DFT (r2SCAN) gives a P substitutional on C in Cr<sub>2</sub>C (R-3m) (14.3% P) an a-axis lattice constant of 2.864 angstrom, a cell length c of 12.77 angstrom, an avg. dopant–NN distance (6 neighbors) of 2.250 angstrom and a relative change in volume per atom of 4.498 %.
DFT (r2SCAN) gives PtCrMo<sub>2</sub>N (P4/mmm) (remark: doubtful) a density of states within about 0.4 eV of the Fermi energy of 0.730 states/eV per atom, a spin polarization near E<sub>F</sub> of 0.05 % and a maximum atom-resolved spin moment of 2.156 μ_B.
SCAN+rVV10 gives Pd<sub>4</sub>BaGe<sub>4</sub> (I4/m) a density of states within about 0.2 eV of the Fermi energy of 0.287 states/eV per atom.
DFT (r2SCAN) predicts that a neutral vacancy on the O sublattice in SnBaO<sub>3</sub> (R-3) (40-atom cell) has a largest host-atom relaxation distance of 0.511 angstrom.
MACE-MPA-0 (machine-learned potential) predicts that GaInLaCa (F-43m) has an incompressibility of 42 GPa.
DFT (r2SCAN) predicts that Ni<sub>5</sub>YB<sub>2</sub> (Immm) has a density of states within about 0.4 eV of the Fermi energy of 0.505 states/eV per atom.
hybrid DFT (HSE06) predicts that Al<sub>2</sub>Ga<sub>5</sub>InP<sub>2</sub>As<sub>6</sub> (Fmm2) (remark: doubtful: it includes the strain energy of another functional's geometry) has an energy relative to the composition-weighted average of In<sub>3</sub>AlPAs<sub>3</sub> and Ga<sub>3</sub>AlPAs<sub>3</sub> in their Pmm2 forms of 7.836 meV atom⁻¹.
hybrid DFT (HSE06) gives a neutral vacancy on the Ge sublattice (next to 5 Ge, 4 Hf and 1 Ta) in TaHf<sub>2</sub>Ge<sub>6</sub> (C222) (36-atom cell) a density of states within about 0.4 eV of the Fermi energy of 0.306 states/eV per atom.
r2SCAN+D4 predicts that a Cu substitutional on Hg in HgO (C2/c) (1 in 18) has a cell spin magnetic moment of 1 μ_B and a maximum atom-resolved spin moment of 0.622 μ_B.
DFT (r2SCAN) predicts that Ag4SbAs3Se4 (Pm) has a density of states within about 0.4 eV of the Fermi energy of 0.113 states/eV per atom and an energy relative to the composition-weighted average of AgSbSe and AgAsSe in their Pnma forms of -1.094 meV atom⁻¹.
DFT (r2SCAN) predicts that ZnCdRb<sub>2</sub>F<sub>6</sub> (Fm-3m) has an a-axis lattice constant of 8.525 angstrom.
rMS-RPBEl gives Al<sub>4</sub>InPAs<sub>4</sub> (Cm) (remark: doubtful: it includes the strain energy of another functional's geometry) an enthalpy of formation of -0.48 eV/atom.
r2SCAN+rVV10 predicts that a neutral C vacancy in TlCrC2O6 (R-3) (30-atom cell, from the pure elements) has a formation enthalpy of 5.68 eV.
HSEsol predicts that a Mg substitutional on Au in Sn<sub>4</sub>AuPd<sub>6</sub>Cu (P-3m1) (1 in 4) has a density of states within about 0.4 eV of the Fermi energy of 0.242 states/eV per atom.
HISS predicts that NbHf<sub>2</sub>CN<sub>2</sub> (I4mm) has a density of states within about 0.4 eV of the Fermi energy of 0.257 states/eV per atom.
SOGGA11 predicts that a Fe substitutional on Ni (site 2 of 2) in kagome-staircase V<sub>2</sub>Ni<sub>3</sub>O<sub>8</sub> (1 in 6) has a cell spin magnetic moment of 14 μ_B and a maximum atom-resolved spin moment of 3.702 μ_B.
HISS gives AlFe<sub>2</sub> (1 1 0) (I4/mmm) (10.1 Å film) a magnetic moment per atom of 1.93 μB per atom.
DFT (LDA) predicts that Mo<sub>3</sub>BaSe<sub>3</sub> (P6<sub>3</sub>/m) has a density of states within about 0.4 eV of the Fermi energy of 0.540 states/eV per atom.
DFT (PBEsol) gives Al<sub>4</sub>Co<sub>3</sub>Fe (P4/mmm) an a-axis lattice constant of 2.825 angstrom and a cell length c of 11.32 angstrom.
r2SCAN+rVV10 predicts that a neutral vacancy on the Zn sublattice in Zn<sub>2</sub>TlCsSb<sub>2</sub> (P-3m1) (24-atom cell) (remark: doubtful: the moment doesn't fit the electron count, so bands are partly filled on this k-mesh) has a cell spin magnetic moment of 1.381 μ_B and a maximum atom-resolved spin moment of 0.143 μ_B.
DFT (r2SCAN) predicts that NiRu<sub>2</sub>Hf<sub>3</sub> (1 1 0) (P4/mmm) (6.8 Å film) has a computed band-gap energy of 0.00 eV.
N12 gives CdGePAs (0 1 0) (Cc) (4.1 Å film) an electron affinity χ of 4.05 eV.
DFT (PBEsol) predicts that AlCr<sub>5</sub> (0 1 0) (Cmmm) (12.1 Å film) (remark: doubtful) has a magnetic moment per atom of 0.39 μB per atom.
hybrid DFT (HSE06) predicts that Ni<sub>2</sub>PtCoFe<sub>2</sub> (P4mm) has a magnetic moment per atom of 1.67 μB per atom.
vdW-DF3-opt2 predicts that a neutral vacancy on the Ti sublattice in Pd<sub>4</sub>Ti<sub>3</sub> (R-3) (28-atom cell) has a density of states within about 0.4 eV of the Fermi energy of 1.091 states/eV per atom.
DFT (r2SCAN) gives Al<sub>16</sub>Co<sub>7</sub>Ti<sub>6</sub> (Fm-3m) a density of states within about 0.4 eV of the Fermi energy of 0.718 states/eV per atom.
r2SCAN+D3(BJ) predicts that a neutral vacancy on the Ga sublattice (next to 1 In and 3 S) in Ga<sub>4</sub>In<sub>4</sub>S<sub>3</sub>Se<sub>5</sub> (P3m1) (48-atom cell) has a mean outward NN displacement Δr around the defect of -0.497 angstrom and a largest host-atom relaxation distance of 1.211 angstrom.
rVV10 gives a N substitutional on O (3-fold site) in CaH<sub>12</sub>O<sub>6</sub>Cl<sub>2</sub> (P321) (1 in 12) (remark: doubtful) a computed maximum gap around the Fermi energy of 2.675 eV.
WC predicts that BiSrAsS<sub>6</sub> (P312) has an enthalpy of formation of -0.33 eV/atom.
hybrid DFT (HSE06) gives the (100) surface of LuHOSe (P21/m) (5.1 Å film) a computed smallest valence-to-conduction band gap at the same k-point of 3.506 eV.
DFT (r2SCAN) predicts that VTiO<sub>4</sub> (I4<sub>1</sub>md) has an average volume per atom of 10.2 Å³ per atom.
DFT (r2SCAN) predicts that Ca<sub>2</sub>Sr<sub>5</sub> (0 0 1) (C2/c) (15.9 Å film) has a WF of 2.57 eV.